First-principles data

According to PET-OMAD-S (machine-learned potential), ordered Hf0.75Ti0.25C (Pmmm) (biaxially strained by -2% in the (001) plane) has a total energy per atom referenced to zero strain of 14.73 meV/atom and a mean biaxial stress (tension positive) of -10.56 GPa. According to PET-OMat-S (machine-learned potential), a free-standing 2D crystal of HfSeTe (biaxially strained in plane by +1%) has a total energy per atom referenced to zero strain of 1.743 meV/atom and an average in-plane stress (tensile positive) of 0.638 N/m.